First-principles data

At the HSE06 hybrid DFT level, a neutral H interstitial in Y5S6 (C2/m) (33-atom cell, S-rich) (remark: doubtful: it includes the strain energy of another functional's geometry) shows a defect formation enthalpy ΔHf of 0.19 eV.

According to r²SCAN+rVV10, a neutral Pd vacancy (V_Pd) in PdMgSrSi2 (#119) (25-atom cell, from the pure elements) has a defect formation enthalpy ΔHf of 2.21 eV.

According to r2SCAN meta-GGA, a neutral Hf vacancy (V_Hf) in GaHf2C (#166) (28-atom cell, from the pure elements) has a defect formation enthalpy ΔHf of 5.14 eV.

At the PET-OMat-S (machine-learned potential) level, a neutral Fe-on-Zr antisite in C15 ZrFe2 (Fd-3m) (24-atom cell, Fe-rich) shows a defect formation enthalpy ΔHf of 0.10 eV.

At the DFT (PBEsol) level, a neutral Pt vacancy (V_Pt) (site 1 of 2) in AuPt5Ca8 (#82) (28-atom cell, from the pure elements) shows a defect formation enthalpy ΔHf of 1.10 eV.

At the N12 level, a neutral Cs vacancy (V_Cs) in ZrAgCsF6 (#149) (54-atom cell, from the pure elements) (remark: doubtful: it includes the strain energy of another functional's geometry) shows a defect formation enthalpy ΔHf of 5.49 eV.

At the r2SCAN meta-GGA level, a neutral Ti vacancy in TiSi3TaC5 (P3m1) (40-atom cell, from the pure elements) shows a defect formation enthalpy ΔHf of 6.05 eV.

At the DFT (PBEsol) level, neutral antisite Zr on the Ta sublattice (Zr_Ta) in TaZrScO6 (#102) (36-atom cell, from the pure elements) shows a defect formation enthalpy ΔHf of 1.14 eV.